First-principles data

orthorhombic WCrCo$_{6}$ (Pmm2, no. 25) | PET-OMat-S (machine-learned potential) | ΔE$_{f}$ -0.01 eV/atom
monoclinic SrBa$_{2}$YTe$_{4}$ (P2/m, no. 10) | HSE06 hybrid DFT | calculated band-gap energy 0.00 eV